First-principles data

orthorhombic Ca₅Pd [Pmma] by r2SCAN meta-GGA → colour CIELAB (L*) 86, colour CIELAB (a*) -2, colour CIELAB (b*) 14, colour CIELAB (C*) 14
TaRuAs [P-6m2] by r2SCAN meta-GGA → colour CIELAB (L*) 79, colour CIELAB (a*) -2, colour CIELAB (b*) -4, colour CIELAB (C*) 4
tetragonal Sc₃NbRu₄ [I4/mmm] by r2SCAN meta-GGA → colour CIELAB (L*) 77, colour CIELAB (a*) 0.00, colour CIELAB (b*) 1, colour CIELAB (C*) 1
orthorhombic Sr₃Pt₂Al₉ [Immm] by r2SCAN meta-GGA → colour CIELAB (L*) 78, colour CIELAB (a*) 2, colour CIELAB (b*) 0.00, colour CIELAB (C*) 2
Rh2PtZn3 [P4/mmm] by r2SCAN meta-GGA → colour CIELAB (L*) 79, colour CIELAB (a*) -1, colour CIELAB (b*) 2, colour CIELAB (C*) 2
cubic NbFeCoAl [F-43m] by r2SCAN meta-GGA → colour CIELAB (L*) 77, colour CIELAB (a*) -1, colour CIELAB (b*) -3, colour CIELAB (C*) 3
ScAgBi2 [P4/nmm] by r2SCAN+rVV10 → colour CIELAB (L*) 82, colour CIELAB (a*) -1, colour CIELAB (b*) 1, colour CIELAB (C*) 2
tetragonal Mn₂Co₂NiRhGa₂ [P-4m2] by r2SCAN meta-GGA → colour CIELAB (L*) 77, colour CIELAB (a*) -1, colour CIELAB (b*) 5, colour CIELAB (C*) 5